DFT (LDA) gives VBN2 in P-6m2 (remark: not the ground state; doubtful: it relaxed to a cell whose proportions differ from the given one's by over 8%) a volume per atom of 9.5 A^3/atom.
SevenNet-l3i5+D3(BJ) (machine-learned potential) gives SnCl4 in P2/c (+2.4% (001) biaxial strain) a volume per atom of 28.2 A^3/atom.
r2SCAN+D4 predicts that AlB3N4 in P-6m2 (at 1.5 GPa) has a volume per atom of 10.2 A^3/atom.
PET-OMat-S (machine-learned potential) gives IrMo2 in Fm-3m (3 GPa) a volume per atom of 17.9 A^3/atom.